crystal  case  method  magnetisation integrated within the OH group's atomic spheres at t = 73.22 fs [Bohr magnetons]
rearranged form of bare monoclinic HfO2(001), then modified (added HCl: 0.9 per nm²)  recoil ejection of OH from the surface, one run with OH recoiling as a unit at an initial 7.646 eV along the outward normal, bound to the surface by 2 O–Hf bonds, its O starting 0.94 Å below the uppermost atom, 1.06 nm² supercell at 0 K  r²SCAN molecular dynamics  0.53